Compound  Space group  System  Functional  Strain perpendicular to the (0001) plane [%]
SbVS4  P3m1  biaxially strained by -3% in the (0001) plane  PBE+D3(BJ)  1.811
MoZrTe4  P-6m2  biaxially strained by +4.5% in the (0001) plane  rev-vdW-DF2  -2.443
Ga2TeSe  R3m  biaxially strained by -0.5% in the (0001) plane  PBE+D3(BJ)  0.368
L11 PtCu  R-3m  +1% biaxial strain in the (0001) plane  r²SCAN  -0.854
ZrSnO3  R3m  biaxially strained by -1% in the (0001) plane  GGA-PBEsol  1.135
Ru6MoW  P-6m2  biaxially strained by -1% in the (0001) plane  GGA-PBEsol  0.634
NiAs2O6  P-31m  biaxially strained by -1% in the (0001) plane  GGA-PBE  0.671
Mn3Ni3AsP2  P-6  -2.4% biaxial strain in the (0001) plane  GGA-PBEsol  2.614
Sn4GeSi3  R3m  biaxially strained by -1% in the (0001) plane  GGA-PBEsol  0.699
HfZrTiN3  P3m1  -1.6% biaxial strain in the (0001) plane  r²SCAN  1.185
L11 NiCu  R-3m  -2.4% biaxial strain in the (0001) plane  GGA-PBEsol  1.597
Al2Nb3TiC2  P-3m1  biaxially strained by -1% in the (0001) plane  GGA-PBE  0.707